Simulation summary

formula  symmetry  method  result
PdCrF6  P-1, triclinic  HSE  free path beyond which half of the heat is carried at 300 K by the Boltzmann equation in HSE06 28.0 nm; share of the heat-carrying phonons' scattering that is by four-phonon collisions at 300 K by the Boltzmann equation in HSE06 6.5 %
GaCrVO4Cl  P-1, triclinic  HSE  free path beyond which half of the heat is carried at 300 K by the Boltzmann equation in HSE06 51.3 nm; share of the heat-carrying phonons' scattering that is by four-phonon collisions at 300 K by the Boltzmann equation in HSE06 4.2 %
LaCu2O4  C2/c, monoclinic  HSE  free path beyond which half of the heat is carried at 300 K by the Boltzmann equation in HSE06 72.0 nm; share of the heat-carrying phonons' scattering that is by four-phonon collisions at 300 K by the Boltzmann equation in HSE06 2.6 %; rise in the lattice thermal conductivity in HSE06 at 300 K with one isotope of each element 0.5 %
defect chalcopyrite MnGa2S4  -  HSE  free path beyond which half of the heat is carried at 300 K by the Boltzmann equation in HSE06 128.6 nm; share of the heat-carrying phonons' scattering that is by four-phonon collisions at 300 K by the Boltzmann equation in HSE06 10.0 %
VS  P6_3/mmc, hexagonal  HSE  free path beyond which half of the heat is carried at 300 K by the Boltzmann equation in HSE06 61.8 nm; share of the heat-carrying phonons' scattering that is by four-phonon collisions at 300 K by the Boltzmann equation in HSE06 6.0 %
SrCuF4  I4/mcm, tetragonal  HSE  free path beyond which half of the heat is carried at 300 K by the Boltzmann equation in HSE06 27.6 nm; share of the heat-carrying phonons' scattering that is by four-phonon collisions at 300 K by the Boltzmann equation in HSE06 13.0 %
KNaEuNbO5  P4/nmm, tetragonal  HSE  free path beyond which half of the heat is carried at 300 K by the Boltzmann equation in HSE06 25.9 nm; share of the heat-carrying phonons' scattering that is by four-phonon collisions at 300 K by the Boltzmann equation in HSE06 11.6 %
ZnNi9O10  P-1, triclinic  HSE  free path beyond which half of the heat is carried at 300 K by the Boltzmann equation in HSE06 84.7 nm; share of the heat-carrying phonons' scattering that is by four-phonon collisions at 300 K by the Boltzmann equation in HSE06 6.1 %; rise in the lattice thermal conductivity in HSE06 at 300 K with one isotope of each element 2.4 %